Within r2SCAN+D3(BJ), 1T-NbS$_2$ (+2% uniaxial strain along [11-20]) is found to have a volume of 19.4 Å³ per atom.
YFeCd5 in P4/mmm was studied in HSE (remark: not the ground state), where its volume equals 23.2 Å³ per atom.
Within PET-MAD-S 1.6 (machine-learned potential), Nb$_{11}$W in Immm, no. 71 (+1.5% uniaxial strain along [010]) is found to have a volume of 18.1 Å³ per atom.
Within GGA-PBEsol, Co$_2$Pt$_3$Pd$_2$ in C2/m, no. 12 (spins ferromagnetic) is found to have a volume of 13.8 Å³ per atom.